* monoclinic InSb2S4I (space group C2/m, No. 12): r2SCAN+rVV10 hole effective mass in the heaviest direction 3.16 m_e, vertical energy spacing from the valence band edge to the next band below 0.07 eV, minimum interband spacing to the next-higher band over near-edge electron states 0.27 eV, minimum splitting between the top two valence bands near the VBM 0.00 eV, mean valence-band hole mass parallel to the layers 1.41 m_e